Formula; Symmetry; Method; E_form [eV per atom]
HoBa2O3Cl; #129; r²SCAN; -3.29